DFT results

[DFT-r2SCAN] (101) Y5Ni2Bi surface (I4/mcm, no. 140), outermost layer half a plane of Y, subsurface Y and Ni: outward displacement of the outermost Y atoms relative to the slab centre = -0.17 Å
[DFT-r2SCAN] diamond (C), (110)-oriented surface, outermost layer C, subsurface C: outward displacement of the outermost C atoms relative to the slab centre = -0.17 Å
[DFT-r2SCAN] (100) NaTl-type LiZn surface (Fd-3m, no. 227), outermost layer LiZn, subsurface LiZn: outward displacement of the outermost Li atoms relative to the slab centre = 0.30 Å, outward displacement of the outermost Zn atoms relative to the slab centre = -0.16 Å
[DFT-r2SCAN] (0001) Sc2O3 surface (R-3c, no. 167), outermost layer Sc, subsurface 3 O: outward displacement of the outermost Sc atoms relative to the slab centre = -0.48 Å
[DFT-r2SCAN] (011) La3Y2Mg3 surface (Immm, no. 71), outermost layer half a plane of Mg, subsurface La and Y: outward displacement of the outermost Mg atoms relative to the slab centre = -0.17 Å
[DFT-r2SCAN] (30-2) SrZrSi2O7 surface (P21/c, no. 14), outermost layer SrZrSiO4, subsurface O: outward displacement of the outermost Sr atoms relative to the slab centre = -0.21 Å, outward displacement of the outermost Zr atoms relative to the slab centre = -0.27 Å, outward displacement of the outermost Si atoms relative to the slab centre = -0.48 Å
[r2SCAN+rVV10] (100) (NH4)2PaF7 surface (P21/c, no. 14), outermost layer half a plane of H2F2, subsurface H: outward displacement of the outermost H atoms relative to the slab centre = 0.36 Å, outward displacement of the outermost F atoms relative to the slab centre = 0.01 Å
[DFT-r2SCAN] (10-14) calcite CaCO3 surface, outermost layer O, subsurface CaCO: outward displacement of the outermost O atoms relative to the slab centre = -0.08 Å
[DFT-r2SCAN] K3NpO4(OH)2·2H2O (P21/c), (100) surface, ending in H over O and K: outward displacement of the outermost H atoms relative to the slab centre = 0.09 Å
[r2SCAN+rVV10] (10-10) Nd2TeS2 surface (P-3m1, no. 164), outermost layer half a plane of Te, subsurface NdS: outward displacement of the outermost Te atoms relative to the slab centre = -0.08 Å
[r2SCAN+U] (10-14) O3-KCrO2 surface, outermost layer O, subsurface KCr: outward displacement of the outermost O atoms relative to the slab centre = -0.07 Å
[DFT-r2SCAN] CeErS3 (P21/m), (10-1) surface, ending in S (out of CeS) over S, Er, Ce (out of CeS) and ErS2: outward displacement of the outermost S atoms relative to the slab centre = 0.02 Å
[DFT-r2SCAN] (001) Sc3FeC4 surface (Immm, no. 71), outermost layer Sc, subsurface 2 C: outward displacement of the outermost Sc atoms relative to the slab centre = -0.08 Å
[DFT-r2SCAN] (20-1) Ba2Ir2Ga2B surface (C2/m, no. 12), outermost layer Ga, subsurface Ir: outward displacement of the outermost Ga atoms relative to the slab centre = -0.01 Å
[DFT-r2SCAN] (010) ThMoB4 surface (Cmmm, no. 65), outermost layer Th, subsurface 2 B: outward displacement of the outermost Th atoms relative to the slab centre = 0.01 Å
[DFT-r2SCAN] ScHfN2 (R-3m), (10-14) surface, ending in ScHfN2 over ScHfN2: outward displacement of the outermost N atoms relative to the slab centre = 0.01 Å, outward displacement of the outermost Sc atoms relative to the slab centre = -0.07 Å, outward displacement of the outermost Hf atoms relative to the slab centre = -0.11 Å
[DFT-r2SCAN] (0001) 4H-Ge surface, outermost layer Ge, subsurface Ge, pattern: 2 of 2 that end so: outward displacement of the outermost Ge atoms relative to the slab centre = 0.00 Å
[DFT-r2SCAN] (10-1) MgVN2 surface (P2/c, no. 13), outermost layer MgVN2, subsurface MgVN2: outward displacement of the outermost N atoms relative to the slab centre = 0.02 Å, outward displacement of the outermost Mg atoms relative to the slab centre = 0.03 Å, outward displacement of the outermost V atoms relative to the slab centre = -0.22 Å
[DFT-r2SCAN] (110) Hf3Si surface (Pm-3m, no. 221), outermost layer half a plane of HfSi, subsurface 2 Hf: outward displacement of the outermost Hf atoms relative to the slab centre = -0.05 Å, outward displacement of the outermost Si atoms relative to the slab centre = -0.28 Å
[DFT-r2SCAN] (0001) NaBaPdH3 surface (P63/mmc, no. 194), outermost layer half a plane of Na, subsurface BaPdH3: outward displacement of the outermost Na atoms relative to the slab centre = 0.10 Å
[DFT-r2SCAN] YCoC (P42/mmc), (001) surface, ending in half a plane of Y over CoC: outward displacement of the outermost Y atoms relative to the slab centre = -0.26 Å
[DFT-r2SCAN] (111) orthorhombic SrCuO2 surface, outermost layer O, subsurface Cu: outward displacement of the outermost O atoms relative to the slab centre = -0.20 Å
[DFT-r2SCAN] (001) Cs2H2SiP4O14 surface (P-1, no. 2), outermost layer Cs, subsurface O and O: outward displacement of the outermost Cs atoms relative to the slab centre = -0.42 Å
[DFT-r2SCAN] (100) CaPtSb surface (Pnma, no. 62), outermost layer Ca, subsurface PtSb: outward displacement of the outermost Ca atoms relative to the slab centre = -0.31 Å